LMBJ run on BNH2 [P43212] finished: electron band mass = 2.32 m_0
PBEsol run on Tl3ClBr2 [P-3m1] finished: enthalpy of formation = -0.91 eV per atom
PBEsol run on Sr₂GeO₂Se₂ [C2/m, no. 12] (remark: doubtful) finished: electron band mass = 0.24 m_0
r²SCAN run on Y₂Pt₃PdAl₂ [P3m1, no. 156], uniaxially strained by -0.5% along [0001] finished: avg. transverse strain ε_T = 0.144 %
r²SCAN run on Ti₂Cu₂GeSiSb₂ [P-4m2, no. 115] finished: volume per atom = 16.9 Å3/atom
PBEsol run on Cs3TeO3F3 [R3] finished: volume per atom = 21.3 Å3/atom
r²SCAN run on Li2Lu2Pd2SnSi [R3m] finished: volumetric mass density = 8.822 g cm⁻³, nearest-neighbor distance averaged over all atoms = 2.731 Å, length of lattice vector a = 4.584 Å, unit-cell parameter c = 22.45 Å, average of the 8 shortest interatomic distances from the Sn site = 2.838 Å
HLE17 run on Mg₄Sc₆HfZr [I4/mmm, no. 139] finished: theoretical band gap E_g = 0.00 eV